Computed values

the gas-phase abstraction Pt(CH3)3Cp + Cl → Pt(CH2)(CH3)2Cp + HCl / ωB97X-D3(BJ) / q_Hirshfeld(Pt) in product 1: 0.50 e / length of the new chlorine–hydrogen bond in the second reaction product: 1.28 Å / Cl-H Mayer BO (bond formed, product 2): 0.99 / Hirshfeld charge at the Cl center of the second product: -0.13 e
gas-phase reaction Pt(acac)2 + O → Pt(CH₃C(O)CHC(CH₂)O)(acac) + OH, acac: acetylacetonate / ωB97X-D3(BJ) / q_Hirshfeld(Pt) in product 1: 0.34 e / length of the new oxygen–hydrogen bond in the second reaction product: 0.98 Å / O-H Mayer BO (bond formed, product 2): 0.99 / Hirshfeld charge at the O center of the second product: -0.17 e
gas-phase abstraction Pt(CH3)2(cod) + Br → Pt(cyclo[CH2CH2CHCHCH2CHCHCH])(CH3)2 + HBr, cod: 1,5-cyclooctadiene / ωB97X-D3(BJ) / q_Hirshfeld(Pt) in product 1: 0.35 e / length of the new bromine–hydrogen bond in the second reaction product: 1.42 Å / Br-H Mayer BO (bond formed, product 2): 0.99 / Hirshfeld charge at the Br center of the second product: -0.10 e